Calculated properties

Crystal & System & Functional & Remark & eff. coordination no., cation layer 7 from the positive-polarization side & eff. coordination no., cation layer 8 from the positive-polarization side \\
\hline
free-standing (001) slab of polar orthorhombic (Pca21) HfO$_2$ with 8 cation layers & P ∥ c, 2 H$_2$O(ads) per face and 1 H⁺ transferred (+ face → − face) per 26 Å² cell & r2SCAN+rVV10 & not checked against measurements & 6.7 & 6.8 \\